DFT results

According to rev-vdW-DF2, TeO3 (space group P-42_1c, no. 114) (at a pressure of 2 GPa) has a calculated smallest direct gap of 0.294 eV.